{"formula": "fluorite CaF₂(110)/SiC(110) (F4̄3m) interface", "xc": "r2SCAN+rVV10", "interfacial work of separation [J m-2]": 1.17, "minimum interfacial distance [Å]": 1.70, "interfacial dipole energy [eV]": -3.17}
{"formula": "body-centered tetragonal In(001)/cubic PtAl(100) interface", "xc": "r2SCAN+rVV10", "interfacial work of separation [J m-2]": 1.76, "minimum interfacial distance [Å]": 2.71, "ΔΦ (In relative to PtAl) [eV]": -0.647}
{"formula": "F-43m ScPtSb(110) on F-43m GaAs(110)", "xc": "r2SCAN+rVV10", "interfacial work of separation [J m-2]": 1.21, "minimum interfacial distance [Å]": 2.49, "interfacial dipole energy [eV]": -0.367}
{"formula": "AuCu3-type TmIn₃(111)/trigonal HfSe₂(0001) interface", "xc": "r2SCAN+rVV10", "remark": "this method failed a lab check: work of separation", "interfacial work of separation [J m-2]": 0.508}